Calculated properties

When the NH* + O* → OH* + N* step on the Si-terminated (112) facet of tetragonal MoSi2 is calculated with harmonic transition-state theory on r²SCAN+rVV10//rev-vdW-DF2 (remark: the same calculation in rev-vdW-DF2 missed its lab check on barriers), the log10 of the forward reaction rate per site in s⁻¹ at unit coverages and 200 °C is 6.6, the log10 of the forward reaction rate per site in s⁻¹ at unit coverages and 300 °C is 7.8 and the log10 of the forward reaction rate per site in s⁻¹ at unit coverages and 400 °C is 8.6.
We ran r²SCAN+rVV10//rev-vdW-DF2 on CH3C(CH)CH2 adsorbed on Mo(110) (remark: the same calculation in rev-vdW-DF2 missed its lab check) and found that its formation energy ΔEf with respect to gaseous CH4 and H2 is 2.09 eV.
When zinc blende ZnO doped with 50% Cd on the cation sites (stress-free, one quasi-random Zn24Cd24O48 cell) is calculated with HSE06 on r²SCAN+rVV10 geometries (remark: not checked against measurements), the energy difference from the wurtzite phase, E − E_wurtzite is 22.1 meV per formula unit.
We ran ωB97M-V//ωB97X-D3(BJ) on gaseous HfCp(NMe2)⁻ (doublet, anion of: (cyclopentadienyl)(dimethylamido)hafnium) and found that its Eel(quartet) − Eel(doublet) is 0.64 eV.
We ran PBEsol on a B_i center in rock salt titanium(III) nitride (in the lowest form on its migration path) (remark: a rival form or path lies close; not checked against measurements) and found that its defect relaxation volume is 8.4 Å^3.
We ran HSE06 on r²SCAN geometries on an In atom (bonded to 5 O; to 6 O without the defect; 2.23 Å from the defect) at an O vacancy holding one H (charge +1; as H on metal; the missing O was bonded to 4 In; nearest metals In at 2.1 Å, In at 2.2 Å, In at 2.2 Å, In at 2.4 Å and Zn at 3.5 Å) in amorphous oxide of In and Zn in the atomic ratio 1:1 (remark: such values missed their lab check, which had only other elements; a learned potential made the glass) and found that its C_Q (e²qQ/h) of ¹¹⁵In is -223 MHz.
We ran HSE06 on Se-substitutional I in freestanding ML 2H-MoSe2 (remark: such sites, shapes and spins missed their lab check) and found that its net magnetic moment from spin at q = +1 is 0.0 μ_B, its nearest-neighbor I–Mo distance in charge state +1 is 2.72 angstrom, its Bader charge of the I atom in charge state +1 is -0.19 e, its net magnetic moment from spin at q = 0 is 1 μ_B, its nearest-neighbor I–Mo distance in charge state 0 is 2.76 angstrom and its Bader charge of the I atom in charge state 0 is -0.26 e.
We ran scalar-relativistic ωB97M-V on the O–Cu pair (neutral atoms, isolated) (lowest electronic state found, relative to the separate atoms) (remark: not checked against measurements) and found that its interaction energy ΔE_int at 0.9 Å is 45.14 eV, its interaction energy ΔE_int at 1 Å is 25.52 eV, its interaction energy ΔE_int at 1.1 Å is 13.43 eV, its interaction energy ΔE_int at 1.2 Å is 6.023 eV, its interaction energy ΔE_int at 1.3 Å is 1.622 eV and its interaction energy ΔE_int at 1.4 Å is -0.844 eV.
We ran r2SCAN on Ag segregant at the Al-terminated Cu(111)/α-Al2O3(0001) coincidence interface (substituting on the most compressed Cu site, one solute atom per 0.72 nm², matched at 13:4 surface cells, rotated by 13.9°, Al2O3 strained by -4.2% and -4.2%) (remark: not checked against measurements; an idealized interface, with no sites tried inside the Al2O3; the cell's two interfaces act on each other across the thin layer) and found that its energy change on moving the solute from a substitutional site in bulk Cu to the segregation site is 0.29 eV.
We ran ωB97M-V/SMD//B3LYP-D4 on the fourth intermediate in the aqueous cleavage of the Ti-O bond of Ti(OH)3-OTi(OH)3 (a cluster model of TiO2) by H2O2 (keeping its O-O bond) (3 further explicit waters, etchant at 1 mol/L, a path on which the metal first binds the new group; at this point: with the bond whole and a new group other than water on the metal) and found that its Ti–O(leaving group) Wiberg bond index is 0.37, its partial charge on the central Ti from IAO population analysis is 1.43 e and its IAO charge q(O) of the leaving atom is -0.81 e.
When dissociative attachment (e + W(OH) → OH⁻ + W, gas phase) is calculated with r²SCAN-D4//ωB97X-D3(BJ) (remark: not checked against measurements; includes a large, rough spin-orbit shift; a ground state's spin is unsure), the thermodynamic energy threshold E_thr at 0 K is 2.41 eV.
When gaseous Ru(allyl)Br(CO) (name: (allyl)bromo(carbonyl)ruthenium) is calculated with r²SCAN-D4//ωB97X-D3(BJ) (remark: not checked against measurements), the VIE is 8.34 eV, the adiabatic ionisation potential (AIP) is 8.13 eV, the vertical first electron affinity is 0.77 eV, the adiabatic electron affinity (EA_a) is 1.69 eV and the anion vertical detachment energy is 2.85 eV.
When the etch step (*Si)2(*SiH)SiF + HF(g) → (*Si)2SiF2 + *SiH2 (HF breaking the Si-Si dimer bond; doped with P; P in place of a subsurface Si, two bonds from the site) on hydrogen-passivated Si(100)-2×1 surface with one hydrogen atom on each dimer atom (1.18 nm² cell) is calculated with RPBE//r²SCAN+rVV10 (remark: not checked against measurements; a state is metallic, and so sensitive to the k-mesh), the energy of adsorption before reaction (negative = favourable) is -0.06 eV.
When the reaction N-H* + IMe → N* and (IMe·H)* (IMe = 1,3-dimethylimidazol-2-ylidene) on amorphous Si3N4 with 4.3 NH2 and 4.3 NH per nm² (1.16 nm² cell, gas at 10 Pa) is calculated with transition-state theory on r²SCAN+rVV10 (remark: this method missed its lab check on sticking probabilities; its edge-sharing tetrahedra may be unusually reactive; one patch of a glass that a learned potential made; the slab has a lower form), the activation energy for reaction out of the adsorbed state from the Arrhenius equation at 250 °C is 0.37 eV, the lg(A/s⁻¹) for the forward reaction of the adsorbed reactant, T = 250 °C is 11.3, the log10[k(250 °C)/s⁻¹] for the adsorbed precursor state reacting is 7.7, the log10 of the backward rate constant (s⁻¹) at 250 °C is 12.8 and the log₁₀ of the forward reaction rate per surface site (s⁻¹) at 250 °C, back reaction ignored is 3.7.
We ran TASK on r²SCAN geometries on Si3Ge (space group P-4m2) in which In replaces 2.08% of the Si atoms (7.5×10²⁰ cm⁻³) (ordered alloy, periodic array of neutral dopants, site beside 2 Si and 2 Ge, at the undoped r2SCAN lattice, site symmetry mm2, no spin-orbit coupling) (remark: not checked against measurements) and found that its calculated EC − EV of the undoped host is 0.757 eV.
We ran PBEsol + non-self-consistent spin-orbit coupling on rescaled r²SCAN geometries on a free-standing 2.39 nm thick (0001) film of MoP (space group P-6m2) (15 atomic layers, both faces Mo-terminated) and found that its density of states at the Fermi level is 0.532 states/(eV atom).